DD-r2SCANH run on Al2CO [R-3m] finished: calculated min. direct gap = 2.237 eV
SOGGA11-X run on KIrS2 [R3m], +3% uniaxial strain along [0001] finished: calculated min. direct gap = 4.466 eV, energy difference ΔE with respect to the unstrained lattice = 5.353 meV/atom, tension-positive uniaxial stress = 2.754 GPa
OFR2 run on Ag2Ga2GeO6 [C2/m], pressure: 3 GPa finished: calculated min. direct gap = 1.113 eV
HSE06 hybrid DFT run on AgAlSO5 [C2/c] finished: calculated min. direct gap = 4.598 eV
HSE06 hybrid DFT run on BiInO3 [R3c] finished: calculated min. direct gap = 4.433 eV
r2SCAN meta-GGA run on GaAl6P7 [R3m] finished: calculated min. direct gap = 2.618 eV
HSE06 hybrid DFT run on CdZn2Se3 [Imm2], at 2 GPa finished: calculated min. direct gap = 2.087 eV
HSE06 hybrid DFT run on BaPbF6 [R-3], +4.5% [1-100]/[0001] shear strain finished: calculated min. direct gap = 5.490 eV